We ran MS1 on the (100) facet of TeO₂ (tellurium dioxide) in Ima2 (10.4 Å thick film) (remark: doubtful: the cells may differ in a second way, such as a distortion that only some of them made, so their differences needn't come from the stated change) and found that its valence band maximum below the vacuum level is 6.83 eV.

We ran DFT-PBEsol on the (110) facet of Rb₂PtH₆ in Fm-3m (8.9 Å thick film) and found that its valence band maximum below the vacuum level is 5.52 eV.

When the (010) facet of CdZnO₂ in Pna2₁ (6.9 Å thick film) is calculated with HSEsol, the valence band maximum below the vacuum level is 6.68 eV.

We ran DFT-PBEsol on the (100) facet of BaCoTe₂O₈ in C2/m (12.7 Å thick film) and found that its valence band maximum below the vacuum level is 5.08 eV.

When the (001) facet of RaAg₂SiSe₄ in I222 (12.5 Å thick film) is calculated with HLE16, the valence band maximum below the vacuum level is 6.24 eV.

We ran DFT (r2SCAN) on the (11-20) facet of La₂CoMnO₆ (lanthanum cobalt manganite) in R-3 (10.9 Å thick film) and found that its valence band maximum below the vacuum level is 4.96 eV.

When the (100) surface of RbKMgH4 in I4mm (10.1 Å film) is calculated with PBEsol+D3(BJ), the valence band maximum below the vacuum level is 3.48 eV.

When the (11-20) surface of SrCuO6I in P312 (5.1 Å film) is calculated with HISS, the valence band maximum below the vacuum level is 7.49 eV.

We ran PBEsol+D3 on the (100) facet of MgCd₂Hg₂S₅ in Imm2 (8.2 Å thick film) and found that its valence band maximum below the vacuum level is 5.87 eV.

We ran hybrid DFT (HSE06) on the (100) facet of KCaAs in P4/nmm (5.1 Å thick film) and found that its valence band maximum below the vacuum level is 2.79 eV.

We ran r2SCAN+D3(BJ)-ATM on the (100) facet of YPdAs in Pnma (3.5 Å thick film) and found that its valence band maximum below the vacuum level is 2.38 eV.

We ran HISS on the (100) facet of Zn₅S₄Te in I-4 (4.3 Å thick film) and found that its valence band maximum below the vacuum level is 6.58 eV.

We ran hybrid DFT (HSE06) on a P_As center in a sheet of GeAsSe (1 in every 12 substituted) and found that its valence band maximum below the vacuum level is 5.37 eV.

When the (100) facet of Ga₂AlNP₂ in I-4m2 (5.5 Å thick film) is calculated with AM05, the valence band maximum below the vacuum level is 4.88 eV.

When a sheet of HfTiS2Se2 in C2/m (1 layer) is calculated with DFT (LDA), the valence band maximum below the vacuum level is 5.70 eV.

We ran hybrid DFT (HSE06) on the (010) facet of K₂PbSn₂Se₄ in C2/m (6.2 Å thick film) and found that its valence band maximum below the vacuum level is 4.78 eV.

We ran HSEsol on a 2D sheet of GdSI in Pmmn (2 layers thick) and found that its valence band maximum below the vacuum level is 7.21 eV.

We ran hybrid DFT (HSE06) on the (110) facet of Ta₂SnO₆ in C2/m (3.5 Å thick film) (remark: doubtful: the cell's symmetry or starting geometry may have kept it from a lower structure) and found that its valence band maximum below the vacuum level is 7.15 eV.

When the (100) facet of CaHfS₃ (calcium hafnium sulfide) in Pnma (10.4 Å thick film) is calculated with DFT-PBEsol, the valence band maximum below the vacuum level is 6.06 eV.

We ran DFT (r2SCAN) on the (11-20) facet of CaZnPH in P6₃mc (7.9 Å thick film) and found that its valence band maximum below the vacuum level is 4.29 eV.

When the (110) facet of Tl₂Cu₂GeTe₄ in Fmm2 (12.4 Å thick film) is calculated with HISS, the valence band maximum below the vacuum level is 5.70 eV.

When the (101) facet of ZnAl₂Se₄ (zinc aluminum selenide) in I-42m (9.7 Å thick film) is calculated with vdW-DF2, the valence band maximum below the vacuum level is 6.22 eV.

When the (100) facet of MgCu₂SiS₄ in I-42m (13.4 Å thick film) is calculated with hybrid DFT (HSE06), the valence band maximum below the vacuum level is 6.52 eV.

We ran DFT (LDA) on the (100) facet of Al₂PAs in Pmn2₁ (9.8 Å thick film) and found that its valence band maximum below the vacuum level is 5.77 eV.